DFT results

Crystal  Symmetry  Case  measured  Theory  Calculated energy band gap [eV]
monoclinic Li₂In₄Bi₂Se₃S  C2  -  -  r²SCAN  0.0
tetragonal SrInAlTe₄  P4/nbm  (1 0 0)-oriented surface, slab thickness = 4.1 Å  -  HSE12  2.8
orthorhombic LaAu₂  Imma  -  -  HSE06  0.0
Sc4Ag2CuAl  R-3m  (11-20) surface, 9.5 Å film  -  HSE06  0.0
TiRhAs  -  (110) film, about 8 Å thick (on the ordered crystal's own axes), with P for the outermost As  -  HSE06  0.6
hexagonal Hf₆VAs₂  P-62m  (10-10)-oriented surface, slab thickness = 6.4 Å  -  HSE06  0.0
Al2TeSe4  I4/m  (100) surface, 11.2 Å film  -  HSEsol  1.7
tetragonal Sc₄RuAg₃  P4/mmm  (1 1 0)-oriented surface, slab thickness = 4.6 Å  -  PBEsol  0.0
trigonal Hf₂NiCu₃Al₂  P3m1  -  -  r²SCAN  0.0
monoclinic Ta₂Nb₂Ru₅Co  Cm  -  -  HSE06  0.0
CsZnInCl6  P312  (11-20) surface, 6.5 Å film  -  HSEsol  5.0
orthorhombic Mg₂GeO₄  Cmc2₁  -  Mg2GeO4 (spinel, Fd-3m): optical gap 5.1 eV (film, spectroscopic ellipsometry)  WC  3.5
orthorhombic LuNi  Pnma  (0 1 0)-oriented surface, slab thickness = 6.0 Å  -  PBEsol  0.0
orthorhombic Ru₄Ni  Immm  -  -  HSE06  0.0
AgAl5Se8  P-42m  -  -  PBE0  2.9
tetragonal PoGa₂Se₄  I4/m  (1 0 0)-oriented surface, slab thickness = 3.8 Å  -  HSE06  0.0